compound  space group  system  method  remark  result
one added water molecule (whole or as two hydroxyls) in amorphous In-Ga-Zn oxide (In:Ga:Zn = 3:2:1)  -  at a site beside a void where it rests at charge 0 as two hydroxyls, with O bonded to Ga at 1.98 Å, In at 2.23 Å, In at 2.44 Å, and O bonded to Ga at 1.97 Å, In at 2.18 Å  DFT (r2SCAN)  a learned potential made the glass; not checked against measurements, and a related check on crystals missed; one site in one model  ΔE(molecule → 2 OH) -0.94 eV
polar o-phase (Pca21) ZrO2 (011) film with 8 layers of metal ions and vacuum on both sides  -  polar axis c, with 1 HCl taken up on each face per 38 Å² cell  r²SCAN+rVV10  not checked against measurements; it may have no barrier to the lower form; sensitive to the arrangement of H; only metastable; the k-mesh can miss a band edge  ionization energy at the positive polar face 6.36 eV; ionization energy of the negative polar surface 8.18 eV; electron affinity (EA) on the face with positive polarisation charge 3.52 eV; EA (negative polar face) 5.35 eV; computed electronic band gap (counting any surface states) 2.83 eV
gas-phase dissociative ionization e⁻ + GeMe(OH) → Ge(OH) + CH3⁺ + 2 e⁻  -  -  CCSD(T)//ωB97X-D3(BJ)  not checked against measurements  thermodynamic threshold (T = 0 K) 12.60 eV
gaseous SnF3I  -  name: trifluoroiodotin  ωB97M-V without VV10//ωB97X-D3(BJ)  not checked against measurements  static isotropic electronic polarizability α_iso 10.1 Å3
gaseous PO(OMe)  -  name: methoxooxophosphorus  CCSD(T)//ωB97X-D3(BJ)  not checked against measurements  vertical IE 10.89 eV; adiabatic ionization energy 10.51 eV; EA_ad 0.22 eV; VDE (anion) 0.65 eV
gaseous MoO(NMe2)2⁻  -  doublet, anion of: bis(dimethylamido)oxomolybdenum  ωB97M-V//ωB97X-D3(BJ)  -  Eel(quartet) − Eel(doublet) 0.30 eV
wurtzite-structure GaN with an overall cation-site Sc fraction of 50% and the dopants placed only in every other basal plane  -  stress-free, Ga24Sc24N48 cell  hybrid DFT (HSE06)  not checked against measurements  kt2 (electromechanical coupling) 9.1 %
amorphous In-Ga-Zn oxide (In:Ga:Zn = 2:3:1)  -  O atom (bonded to 1 In and 2 Ga; 2.82 Å from the defect) at an O vacancy holding one H (charge -1; as H on metal; the missing O was bonded to 2 In, 1 Ga and 1 Zn; nearest metals In at 1.5 Å, In at 1.8 Å, In at 2.6 Å, In at 2.8 Å and Ga at 3.4 Å)  LAK on r²SCAN geometries  such values missed their lab check; a learned potential made the glass; metals trap two of the electrons, and in HSE06 such forms are almost never as stable as charge +1  ¹⁷O QCC (C_Q) 4.45 MHz
amorphous phase of In-Ga-Zn-O with 2:1:1 cation stoichiometry  -  O atom (bonded to 3 In; 3.23 Å from the defect) at interstitial H (charge -1; as a hydroxyl; nearest metals Zn at 2.4 Å, Ga at 2.9 Å, In at 2.9 Å, In at 2.9 Å and In at 3.0 Å)  DFT (r2SCAN)  not checked against measurements; a learned potential made the glass; it may ionize in a larger cell; metals trap two of the electrons, and in HSE06 such forms are almost never as stable as charge +1; without the cell's charged background, about 0.2 eV higher per unit of positive charge; with the core hole its sign may differ  O 1s binding energy shift in the initial-state approximation, relative to the O mean in the pristine film -0.53 eV; initial-state O 1s core-level binding energy shift relative to the same atom in the defect-free structure -0.17 eV
α-cristobalite SiO2(101) surface with 4.9 single silanol groups per nm²  -  band of the Si-O stretch of O bonded to Hf and Si (mixed with the Hf-O stretch of O bonded to Hf and Si; one mode per cell) at the reacting site before the step Hf-O-H* + SiCl4 → Hf-O-SiCl3* + HCl (earlier: HfCl4 binds at O-H and loses Cl as HCl, then H2O replaces the grafted group's Cl with OH, releasing HCl (three times)), 1.6 nm² cell  r²SCAN+rVV10  not checked against measurements  surface-normal component of the infrared intensity per cell 380 km/mol
HF adsorbed on bare hexagonal La2O3(0001)  -  coverage 0.83 per nm², reacted: split into F (on La) and H (on O), 1 F-H bond opened  ωB97M-V//r²SCAN+rVV10  not checked against measurements  reactive adsorption energy relative to the gas-phase molecule (negative = exothermic) -1.61 eV
the aqueous oxidation of the Si-Si bond of SiH(SiH3)F-SiH3 (a cluster model of silicon) by HO2⁻  -  3 further explicit waters, etchant at 1 mol/L, multistep oxidation  ωB97M-V/C-PCM//B3LYP-D4  this method missed its lab check  Gibbs energy of the fourth transition state relative to the separated reactants (Si-O forms, Si-Si breaks, O-O breaks and H transfer, 25 °C) -9.6 kJ/mol; Gibbs free energy of the product complex relative to the separated reactants at 25 °C -559.4 kJ mol⁻¹
amorphous In-Ga-Zn oxide (In:Ga:Zn = 1:3:2)  -  O atom (bonded to 1 In and 2 Ga at 1.90 to 2.07 Å), defect-free, quenched sample 7  r²SCAN with semicore states  such values missed their lab check; a learned potential made the glass  ¹⁷O QCC (C_Q) 4.84 MHz
amorphous Al2O3 with 7.2 OH per nm²  -  cell's unreacted O-H bonds (7, held in place) around the step O-H* + SiMe3(NMe2) → O-SiMe3* + HNMe2, 1.1 nm² cell  PBEsol Born charges  not checked against measurements; one small patch, and a learned potential made the glass; the product may have lower forms; rough, from few k-points  total IR intensity of their stretching modes after the reaction step (electric field normal to the surface) 211 km/mol
rutile polymorph of TiO2  -  (110) film strained 50% of the way to the lattice of MoO2, space group Imma  DFT (PBEsol)  not checked against measurements  ΔE_strain relative to the unstrained structure 39.2 meV per formula unit; ⟨σ∥⟩ (tension positive) -3.1 GPa; in-plane misfit strain from the basal lattice constant (tensile positive) 2.75 %; in-plane epitaxial strain applied through c (positive for tension) -2.82 %
beta-silicon nitride  -  Mg_Si–Si_N pair, charge -2, C1 but nearly Cs symmetry, local vibrational mode: the 2nd highest of 4 found about its light atoms, mostly of atoms other than the defect's Mg  DFT (r2SCAN)  further local modes may be missing  mode kinetic energy fraction on N at 1.94 Å from the defect Mg atom (higher value of 2 such neighbors) 0.45; KE(N)/KE(mode) for N at 1.94 Å from defect Mg (lower ratio of 2 such atoms) 0.27; fraction of the mode's kinetic energy on a nearby Si atom (largest contribution among 3 such atoms) 0.05; normalized kinetic energy distribution (KED) weight of the Si atom contributing 2nd most to the mode out of 3 nearby 0.05; fraction of the mode's kinetic energy on a nearby Si atom (3rd largest contribution among 3 such atoms) 0.03
gas-phase reaction W(NtBu)2(NMe2)2 + H2O → W(NtBu)2(NMe2)(OH) + HNMe2  -  -  r²SCAN-D4//PBE0-D3(BJ)  not checked against measurements; the barrier from the reactants' complex may be much higher  apparent enthalpy barrier of the single step at 298 K, relative to infinitely separated reactants 11.4 kJ mol⁻¹
beta-gallium oxide  C2/m  C_O–Cl_O pair, in its lowest form at each charge  DD-r²SCAN  not checked against measurements  defect relaxation volume in charge state +1 at EF = E_VBM 15.6 Å3; relaxation volume ΔV_rel of the +1 charge state, Fermi energy at the conduction band edge 22.8 Å3; strain derivative of the defect formation energy, dE_f/dε, for biaxial tension in the (001) plane, q = +1, EF at the VBM -383 meV/%; dE_f/dε (uniaxial stress ∥ [100], tensile ε > 0, q = +1, EF = E_VBM) -118 meV/%
OH/H-terminated Si(100)-(2×1) (one of each per dimer, all OH on the same side of the row) after replacement of 3.4 OH per nm² by Cl  -  recoil ejection of Cl from the surface, kick along the outward normal to the Cl atom, which has 1 Cl-Si bond to the surface and is outermost, 1.18 nm² cell at 0 K  DFT (r2SCAN)  this method missed its lab check on differences between elements' cohesive energies  neutral Cl removal energy at frozen geometry 4.12 eV
a-InGaZnO4  -  Ga atom (with a share of the trapped electrons; neighbours O at 1.83, 1.89 and 1.91 Å; nearest metal In at 2.66 Å; 1.68 Å from the defect) at an O vacancy (charge 0; the missing O was bonded to 1 In, 1 Ga and 1 Zn; nearest metals In at 1.6 Å, Ga at 1.7 Å, Zn at 2.2 Å, Zn at 3.0 Å and Ga at 3.6 Å)  HSE06 ΔSCF on r²SCAN geometries  not checked against measurements; a learned potential made the glass  ΔBE(Ga 2p) relative to the Ga mean in the defect-free film 0.05 eV
B filling a single Ni vacancy 0.7 Å beneath the δ-Ni2Si(100) surface with Ni termination  -  axes b < a < c  RPBE on rescaled rev-vdW-DF2 geometries  the same calculation in rev-vdW-DF2 missed its lab check on pure metals; the clean slab may be magnetic  ΔE for host + BH3(g) → host with B replacing one Ni + 3/2 H2(g) + Ni(s, ferromagnetic) 0.35 eV
zincblende aluminum arsenide  F-43m  V_Al–V_As pair, in its lowest form at each charge  hybrid DFT (HSE06)  not checked against measurements  (+/0) donor level above the valence band 0.57 eV; pressure coefficient of ε(+1/0) − EV -21 meV/GPa; ∂(E_CBM − ε(+1/0))/∂P 0 meV/GPa
gas-phase reaction SiH3(OCH2CF3) → SiH3 + OCH2CF3  -  -  a collision-limit estimate on CCSD(T)//PBE0-D3(BJ)  not checked against measurements  log10 of the upper-bound first-order rate constant (s⁻¹) in the high-pressure limit at 200 °C -32.9; log10 of the upper-bound first-order rate constant (s⁻¹) in the high-pressure limit at 300 °C -23.9; log10 of the upper-bound first-order rate constant (s⁻¹) in the high-pressure limit at 400 °C -17.5
NH2 adsorbed on the Ru(0001) surface precovered with 5.9 × 10^14 O atoms/cm²  -  1.02 nm² cell  optB88-vdW//rev-vdW-DF2  the same calculation in rev-vdW-DF2 missed its lab check on clean surfaces  energy of formation from NH3(g) and H2(g) -0.49 eV; change in E_ads with respect to the pristine surface (positive = less strongly bound) 0.25 eV